Calculations on one Ar atom in MgAl2O4 glass (at one cell's lowest site, centred 2.45 Å from the nearest atom of the undisturbed glass, closest contact Ar to Al 2.56 Å, at rest) with r²SCAN+rVV10 (remark: a learned potential made the glass) yield a Bader charge of Ar of -0.09 e, a largest displacement of an atom of the glass of 0.23 Å and a strain energy of the glass of 0.31 eV.

Calculations on the reaction Hf(CH3O)(MeCp)(CH3)* → Hf(CH3O)(MeCp)* + CH3* on Hf/N-terminated HfN(100) with RPBE//rev-vdW-DF2 (remark: the saddle has no imaginary mode on a rigid slab) yield an activation barrier from the adsorbed reactant of 0.58 eV.

With r²SCAN+rVV10, we obtain for a-Si2N2O bearing 1.7 NH2, 3.4 OH and 3.4 NH nm⁻², after adsorption of 5.1 HF nm⁻² (1.18 nm² cell) (remark: a rebuilt layer, which a real surface needn't reach; one patch of a glass that a learned potential made; the starting surface has a lower form) a mean Bader charge (added F bonded to 1 Si) of -0.88 e and a mean F-Si bond length (added F bonded to 1 Si) of 1.588 Å.

With rev-vdW-DF2//r²SCAN+rVV10, we obtain for the reaction Zn(C2H5)2(g) → ZnC2H5* + C2H5* (dissociative adsorption; ZnC2H5 goes to the Al adatom and C2H5 to the Al rest atom) at an adatom and the nearest rest atom (bare Al and bare Al) on clean 2×2-reconstructed AlN(0001) with aluminum adatoms (1.00 nm² cell) (remark: not checked against measurements) an adsorption energy before reaction (negative if bound) of -0.77 eV and a reaction energy (from the separated reactants to the product) of -2.06 eV.

Calculations on the reaction MoCl5 → MoCl4* + Cl* (dissociative adsorption) on bare Ag(111) (1.15 nm² cell) with transition-state theory on r²SCAN+rVV10 (remark: this method missed its lab check on barriers) yield a log10 of the rate constant of crossing the barrier in s⁻¹ (from the adsorbed state, 100 °C) of 7.2, a log10 of the rate constant of crossing the barrier in s⁻¹ (from the adsorbed state, 200 °C) of 8.4, a log10 of the rate constant of crossing the barrier in s⁻¹ (from the adsorbed state, 300 °C) of 9.1 and a log10 of the rate constant of crossing the barrier in s⁻¹ (from the adsorbed state, 400 °C) of 9.7.

Calculations on the dissociation of Mo(C6H6)2* into Mo(C6H6)* and C6H6* on Mo/N-terminated β-Mo2N(001) with rev-vdW-DF2 (remark: this method puts whole depositions too far uphill; an adsorbed state has a lower form, perhaps behind a barrier) yield a reaction energy (each species adsorbed separately) of -2.69 eV.

With HSE06 hybrid DFT, we obtain for a complex of a substitutional Ag impurity at the Zn site and a Zn vacancy in wurtzite zinc oxide (#186) (net spin 0 μB at charge -1 and 1 μB at charge -2) a mass-weighted displacement ΔQ between the charge states (-1/-2) of 2.36 amu^½ Å and a largest displacement of an atom between the charge states (-1/-2) of 0.25 Å.

With r²SCAN on HSE06 geometries, we obtain for a complex of a substitutional B impurity at the Ga site and a substitutional Mn impurity at the Ga site in hexagonal gallium nitride (charge +2, spin 1, about Cs symmetry, nucleus: N with 1 Mn at 1.69 Å and 2 Ga at 2.00 Å, 1.69 Å from the atom with the most spin) (remark: in a test radical the isotropic part was over 25% off the all-electron value) an isotropic ¹⁴N hyperfine coupling a of -1.62 MHz and an axial ¹⁴N hyperfine coupling b (A∥ = a + 2b) of -1.70 MHz.

Calculations on a single Zr adatom at an A step (with a square microfacet) of Hf(0001) with transition-state theory on PBEsol (remark: the same calculation in r2SCAN+rVV10 missed its lab check on barriers) yield a rate per path of hopping along the step's foot (25 °C) of 140 s⁻¹, a rate per path of hopping along the step's foot (100 °C) of 17000 s⁻¹, a rate per path of hopping along the step's foot (250 °C) of 4e+06 s⁻¹ and a rate per path of hopping along the step's foot (400 °C) of 8.3e+07 s⁻¹.

With RPBE//r²SCAN+rVV10, we obtain for a rearranged model of free-OH-bearing amorphous SiO2 with HF adsorbed at an areal density of 0.7 nm⁻² (1.45 nm² cell) (remark: a rebuilt layer, which a real surface needn't reach; one patch of a glass that a learned potential made) a shift of the vacuum level from the unmodified surface (against the potential deep in the slab) of 0.08 eV.

With ωB97M-V//ωB97X-D3(BJ), we obtain for the gas-phase dissociation BMe2(CH2Ph) → BMe(CH2Ph) + CH3 (remark: not checked against measurements) a bond dissociation energy at 0 K of 4.52 eV.

With RPBE//r²SCAN+rVV10, we obtain for the reaction GeH3* → GeH2* + H* (decomposition of an adsorbed fragment; the group's H moves to a surface Si atom that is two bonds from its site) at the two atoms of one dimer (Si-GeH3 and Si-H) on otherwise clean silicon (001) surface with 2×1 periodicity and a single germanium atom immediately below the reaction site (2.36 nm² cell) (remark: not checked against measurements) a reaction energy of 0.62 eV and a reaction energy (to the product, at the best site found) of -0.92 eV.